- m-HfO2, tungsten–carbon complex (W_Hf–C_O), charge -1, spin 1/2, on the O site with 4 Hf at a mean 2.20 Å, about C1 symmetry, nucleus: O with 1 W at 2.00 Å and 2 Hf at 2.05 to 2.12 Å, 2.0 Å from the atom with the most spin: HSE principal ¹⁷O hyperfine value (smallest in size) 8.17 MHz, principal ¹⁷O hyperfine value (middle in size) -8.81 MHz, principal ¹⁷O hyperfine value (largest in size) 10.7 MHz, core-polarization part of the isotropic ¹⁷O hyperfine coupling 3.05 MHz
- θ-Al2O3, vacancy–nitrogen complex (Vac_Al–N_O), charge +3, spin 1/2, on the Al site with 4 O at a mean 1.77 Å and the O site with 3 Al at a mean 1.83 Å, about Cs symmetry, nucleus: O with 3 Al at 1.78 to 1.86 Å, 3.75 Å from the atom with the most spin: HSE principal ¹⁷O hyperfine value (smallest in size) -4.50 MHz, principal ¹⁷O hyperfine value (middle in size) -4.51 MHz, principal ¹⁷O hyperfine value (largest in size) -9.41 MHz, core-polarization part of the isotropic ¹⁷O hyperfine coupling 1.14 MHz
- baddeleyite (ZrO2), nickel substituting for zirconium, charge -2, spin 1, about C1 symmetry, nucleus: O with 3 Zr at 2.10 to 2.22 Å and 1 Ni at 2.27 Å, 2.27 Å from the atom with the most spin: HSE principal ¹⁷O hyperfine value (smallest in size) -7.71 MHz, principal ¹⁷O hyperfine value (middle in size) -7.77 MHz, principal ¹⁷O hyperfine value (largest in size) -16.6 MHz, core-polarization part of the isotropic ¹⁷O hyperfine coupling 1.72 MHz
- rutile SnO2 [#136], chromium substituting for tin, charge 0, spin 1, about D2h symmetry, nucleus: O with 3 Sn at 2.05 to 2.06 Å, 3.63 Å from the atom with the most spin, mean of 4 alike: HSE principal ¹⁷O hyperfine value (smallest in size) -0.04 MHz, principal ¹⁷O hyperfine value (middle in size) -0.10 MHz, principal ¹⁷O hyperfine value (largest in size) -0.58 MHz, core-polarization part of the isotropic ¹⁷O hyperfine coupling -0.03 MHz
- HfZrO4 [Pc], La on Zr's site next to interstitial H, polar orthorhombic phase, Hf and Zr in alternate (001) planes, charge -1, spin 1/2, about C1 symmetry, nucleus: O with 2 Hf at 2.13 to 2.19 Å and 2 Zr at 2.14 to 2.18 Å, 2.18 Å from the atom with the most spin: HSE (remark: this charge is never the stable one) principal ¹⁷O hyperfine value (smallest in size) 3.60 MHz, principal ¹⁷O hyperfine value (middle in size) 4.67 MHz, principal ¹⁷O hyperfine value (largest in size) -15.2 MHz, core-polarization part of the isotropic ¹⁷O hyperfine coupling 3.69 MHz
- antiferrodistortive SrTiO3, iridium substituting for titanium, charge +1, spin 1, about C1 symmetry, nucleus: O with 1 Ir at 1.88 Å, 1 Ti at 2.13 Å and 2 Sr at 2.68 to 2.69 Å, 1.88 Å from the atom with the most spin: HSE (remark: some of the distortion may be the host's own) principal ¹⁷O hyperfine value (smallest in size) 12.4 MHz, principal ¹⁷O hyperfine value (middle in size) -21.4 MHz, principal ¹⁷O hyperfine value (largest in size) -22.2 MHz, core-polarization part of the isotropic ¹⁷O hyperfine coupling 18.3 MHz
- zircon (ZrSiO4), phosphorus–nitrogen complex (P_Si–N_O), charge -1, spin 1/2, about C1 symmetry, nucleus: O with 1 Si at 1.61 Å and 2 Zr at 2.19 to 2.21 Å, 2.21 Å from the atom with the most spin: HSE (remark: this charge is never the stable one) principal ¹⁷O hyperfine value (smallest in size) 3.03 MHz, principal ¹⁷O hyperfine value (middle in size) 7.78 MHz, principal ¹⁷O hyperfine value (largest in size) 8.24 MHz, core-polarization part of the isotropic ¹⁷O hyperfine coupling 0.48 MHz
- β-Ga2O3 [C2/m], Fe on Ga's site next to Zn on Ga's site, charge 0, spin 2, on the Ga site with 4 O at a mean 1.84 Å and the Ga site with 6 O at a mean 2.00 Å, about C1 symmetry, nucleus: O with 3 Ga at 1.86 to 2.06 Å and 1 Fe at 2.13 Å, 2.13 Å from the atom with the most spin: HSE principal ¹⁷O hyperfine value (smallest in size) -7.39 MHz, principal ¹⁷O hyperfine value (middle in size) -8.00 MHz, principal ¹⁷O hyperfine value (largest in size) -16.7 MHz, core-polarization part of the isotropic ¹⁷O hyperfine coupling 1.97 MHz
- α-quartz SiO2 [#154], lithium–tin complex (Li_i–Sn_Si), charge 0, spin 1/2, about C1 symmetry, nucleus: O with 1 Si at 1.59 Å and 1 Sn at 1.97 Å, 1.97 Å from the atom with the most spin: HSE principal ¹⁷O hyperfine value (smallest in size) -92.0 MHz, principal ¹⁷O hyperfine value (middle in size) -92.3 MHz, principal ¹⁷O hyperfine value (largest in size) -159 MHz, core-polarization part of the isotropic ¹⁷O hyperfine coupling 17.0 MHz
- HfSiO4 [I41/amd], Al on Si's site next to Ti on Hf's site, charge +2, spin 3/2, about C1 symmetry, nucleus: O with 1 Si at 1.66 Å and 1 Hf at 2.11 Å, 3.49 Å from the atom with the most spin: HSE principal ¹⁷O hyperfine value (smallest in size) 16.1 MHz, principal ¹⁷O hyperfine value (middle in size) 16.5 MHz, principal ¹⁷O hyperfine value (largest in size) -85.0 MHz, core-polarization part of the isotropic ¹⁷O hyperfine coupling 28.3 MHz
- rutile TiO2 [P42/mnm], Ni on Ti's site, charge -2, spin 1, about D2h symmetry, nucleus: O with 2 Ti at 1.86 to 1.87 Å and 1 Ni at 2.05 Å, 2.05 Å from the atom with the most spin, mean of 4 alike: HSE principal ¹⁷O hyperfine value (smallest in size) -15.1 MHz, principal ¹⁷O hyperfine value (middle in size) -15.4 MHz, principal ¹⁷O hyperfine value (largest in size) -26.5 MHz, core-polarization part of the isotropic ¹⁷O hyperfine coupling 2.31 MHz
- hexagonal La2O3, carbon substituting for oxygen, charge 0, spin 1, on the O site with 6 La at a mean 2.73 Å, about C2h symmetry, nucleus: O with 4 La at 2.34 to 2.44 Å, 5.07 Å from the atom with the most spin, mean of 4 alike: HSE principal ¹⁷O hyperfine value (smallest in size) -1.12 MHz, principal ¹⁷O hyperfine value (middle in size) -1.23 MHz, principal ¹⁷O hyperfine value (largest in size) -3.34 MHz, core-polarization part of the isotropic ¹⁷O hyperfine coupling 0.56 MHz
- rock-salt MgO, titanium–boron complex (Ti_Mg–B_Mg), charge 0, spin 3/2, about C1 symmetry, nucleus: O with 5 Mg at 1.96 to 2.05 Å, 4.81 Å from the atom with the most spin: HSE (remark: a state with opposed spins is lower; the ground state is unsure) principal ¹⁷O hyperfine value (smallest in size) -13.2 MHz, principal ¹⁷O hyperfine value (middle in size) -13.2 MHz, principal ¹⁷O hyperfine value (largest in size) -18.2 MHz, core-polarization part of the isotropic ¹⁷O hyperfine coupling 1.03 MHz
- wurtzite AlN [#186], oxygen–carbon complex (O_N–C_N), charge -1, spin 1/2, about Cs symmetry, nucleus: O with 4 Al at 1.84 to 2.03 Å, part of the defect, 2.02 Å from the atom with the most spin: HSE (remark: this charge is never the stable one) principal ¹⁷O hyperfine value (smallest in size) -211 MHz, principal ¹⁷O hyperfine value (middle in size) -211 MHz, principal ¹⁷O hyperfine value (largest in size) -241 MHz, core-polarization part of the isotropic ¹⁷O hyperfine coupling 4.28 MHz
- hexagonal GeO2, fluorine–aluminum complex (F_O–Al_Ge), charge +1, spin 1/2, about C1 symmetry, nucleus: O with 1 Al at 1.82 Å and 1 Ge at 1.84 Å, with the most spin: HSE (remark: HSE06, which gave the structure, may spread the hole too far) principal ¹⁷O hyperfine value (smallest in size) 71.2 MHz, principal ¹⁷O hyperfine value (middle in size) 73.3 MHz, principal ¹⁷O hyperfine value (largest in size) -295 MHz, core-polarization part of the isotropic ¹⁷O hyperfine coupling 103 MHz
- InGaZnO4 [#10], rhodium substituting for gallium, Ga and Zn ordered in rows, charge 0, spin 1, about Cs symmetry, nucleus: O with 1 Ga at 1.87 Å, 2 Zn at 1.97 to 2.25 Å and 1 Rh at 2.05 Å, 2.05 Å from the atom with the most spin, mean of 2 alike: HSE principal ¹⁷O hyperfine value (smallest in size) -16.9 MHz, principal ¹⁷O hyperfine value (middle in size) -27.4 MHz, principal ¹⁷O hyperfine value (largest in size) -41.1 MHz, core-polarization part of the isotropic ¹⁷O hyperfine coupling 8.69 MHz
- C-type Y2O3, silicon–germanium complex (Si_Y–Ge_Y), charge +1, spin 1/2, on the Y site with 6 O at a mean 2.28 Å and the Y site with 6 O at a mean 2.28 Å, about C1 symmetry, nucleus: O with 3 Y at 2.17 to 2.24 Å, 2.59 Å from the atom with the most spin, the higher in isotropic coupling's size of 2 such: HSE (remark: this charge is never the stable one) principal ¹⁷O hyperfine value (smallest in size) -33.7 MHz, principal ¹⁷O hyperfine value (middle in size) -33.8 MHz, principal ¹⁷O hyperfine value (largest in size) -66.7 MHz, core-polarization part of the isotropic ¹⁷O hyperfine coupling 8.63 MHz